w-AlN, complex formed by a vacancy on the nitrogen sublattice and a gallium atom occupying an aluminum lattice site, charge 0, spin 1/2, about C1 symmetry, nucleus: N with 3 Al at 1.86 to 1.87 Å and 1 Ga at 1.99 Å, 1.99 Å from the atom with the most spin | r2SCAN on HSE06 geometries (remark: in a test radical the isotropic part was over 25% off the all-electron value) | ¹⁴N isotropic hyperfine coupling constant 27.1 MHz | nitrogen-14 anisotropic hyperfine parameter (A∥ − a)/2 3.27 MHz